Computed values

* rhombohedral CaLa₂ZrO₆ (R-3), (10-10)-oriented surface, 6.9 Å thick film: DFT (r2SCAN) CBM depth below vacuum 1.71 eV
* hexagonal V₄Ni₃ (P6/mmm): HISS+SOC mean density of states in a window of roughly ±0.4 eV centred on E_F 0.622 states/eV per atom